Computed values

According to GFN1-xTB (tight binding), Si3C in P-4m2, tetragonal has a mean atomic volume of 16.0 Å³ per atom. According to PBEsol, Ca2H3PO6 in P-62m, hexagonal (+1.2% uniaxial strain parallel to [0001]) has an electron effective mass of 0.49 m_0.